crystal, space group, theory, volume per atom [Å^3/atom]
GeSnO4, Cmmm, r2SCAN, 10.7